Computed values

r2SCAN gives an isolated sheet of Ni2Ga2S4Br3Cl (remark: doubtful) a work function of 5.72 eV.
In the lab, Ag (fcc, Fm-3m) shows a work function of 4.26 eV. WC predicts that the (0001) surface of hcp Ag (space group P63/mmc) (9.6 Å film) has a work function of 4.62 eV.
PBE predicts that a slab model of the (110) surface of Nb (with a thickness of about 12 Å) has a work function of 4.50 eV.
PBEsol predicts that the BAlAsSb(11-20) surface (space group No. 160) (5.8-Å-thick slab) has a work function of 4.98 eV.
PBE predicts that the ScCu3(100) surface (space group No. 139) (3.9-Å-thick slab) has a work function of 3.38 eV.
PBEsol gives the ZrTiN2(11-20) surface (space group No. 187) (4.6-Å-thick slab) a work function of 3.53 eV.
vdW-DF2 predicts that the TaNiAl2(100) surface (space group No. 119) (7.6-Å-thick slab) has a work function of 3.92 eV.
rSCAN gives a slab model of the (001) surface of TiRuGe (slab thickness of about 12 Å, surface indexed in the ordered cell) a work function of 3.99 eV.
PBE predicts that the GeSiCSn(11-20) surface (space group No. 160) (5.6-Å-thick slab) has a work function of 4.66 eV.
r2SCAN predicts that the GdScSi2(010) surface (space group No. 38) (12.5-Å-thick slab) has a work function of 3.51 eV.
When TiSi2 (Fddd) is measured, the work function is 4 eV. revPBE gives the C54 TiSi2(001) surface (10.7-Å-thick slab) a work function of 3.60 eV.
PBEsol predicts that the TiW(010) surface (space group No. 65) (6.8-Å-thick slab) has a work function of 4.78 eV.
PBE gives the Ru2GeSi(001) surface (space group No. 4) (14.5-Å-thick slab) a work function of 4.53 eV.
PBEsol predicts that the (010) surface of CaPtGa (space group Pnma) (4.4 Å film) has a work function of 2.77 eV.
r2SCAN gives the BaAl4(100) surface (space group No. 139) (9.1-Å-thick slab) a work function of 3.52 eV.
LDA predicts that an isolated sheet of HfSeTe (space group No. 156) (1 ML) has a work function of 5.07 eV.
PBEsol predicts that the C16 Zr2Ni(101) surface (10.2-Å-thick slab) has a work function of 3.61 eV.
PBEsol gives a (100) film of FeCo2Ni2 (about 11 Å thick (on the ordered crystal's own axes)) a work function of 4.74 eV.
optB88-vdW gives the IrCoCdSi(110) surface (space group No. 99) (6.0-Å-thick slab) a work function of 4.61 eV.
LDA gives the IrGe(010) surface (space group No. 62) (7.1-Å-thick slab) a work function of 4.97 eV.
PBEsol predicts that the WMoSi4(110) surface (space group No. 123) (9.0-Å-thick slab) has a work function of 4.38 eV.
PW91 gives a slab model of the (010) surface of CoNiSi2 (roughly 12 angstroms thick, using the ordered phase's crystallographic axes, outermost cobalt atoms replaced by platinum) a work function of 4.36 eV.
LDA predicts that the monoclinic CoSb2(001) surface (5.8-Å-thick slab) has a work function of 4.43 eV.
In experiments on Co (fcc, Fm-3m), the work function is 5 eV. LDA gives the (110) surface of Co (space group Fm-3m) (6.2 Å film) a work function of 4.84 eV.